Calculated properties

We ran r²SCAN+rVV10 on the band of the Si-O stretch of OH bonded to Hf and Si (one mode per cell) at the reacting site after the step O-SiMe3* + HfCl4 → O-HfCl3* + SiMe3Cl (earlier: SiMe3(NMe2) binds at O-H and loses NMe2 as HNMe2) on α-cristobalite SiO2(101) with 4.9 single silanols per nm² (1.6 nm² cell) (remark: not checked against measurements; the product may have lower forms; less sure, as it couples to atoms that were held) and found that its integrated IR absorption intensity per cell, polarised along the surface normal is 30 km/mol.